DFT results

Cs$_{3}$Cd$_{2}$InBr$_{8}$ (#164)
functional: r²SCAN+rVV10 shifted to the HSE06 gap
zero-frequency electronic refractive index: 1.87
electronic dielectric constant: 3.49
589 nm refractive index: 1.97
zero-frequency electronic birefringence Δn(0): 0.085
refractive-index anisotropy at 589 nm: 0.090
Abbe number: 9.8